hybrid DFT (HSE06) gives Re on Si's site in 4H-SiC [P63mc] (4H polytype, charge 0, spin 1/2, on the hexagonal site of Si, about Cs symmetry, nucleus: C with 3 Si at 1.86 to 1.87 Å and 1 Re at 2.01 Å, 2.01 Å from the atom with the most spin) (remark: a mean over unlike nuclei or directions) a principal ¹³C hyperfine value (smallest in size) of -5.90 MHz, a principal ¹³C hyperfine value (middle in size) of -14.3 MHz, a principal ¹³C hyperfine value (largest in size) of -14.6 MHz and a core-polarization part of the isotropic ¹³C hyperfine coupling of -1.10 MHz.
hybrid DFT (HSE06) predicts that Cd on C's site in C [Fd-3m] (charge -1, spin 1/2, about C3v symmetry, nucleus: C with 4 C at 1.54 to 1.57 Å, 4.7 Å from the atom with the most spin, mean of 3 alike) has a principal ¹³C hyperfine value (smallest in size) of 4.26 MHz, a principal ¹³C hyperfine value (middle in size) of 4.47 MHz, a principal ¹³C hyperfine value (largest in size) of 5.71 MHz and a core-polarization part of the isotropic ¹³C hyperfine coupling of -0.28 MHz.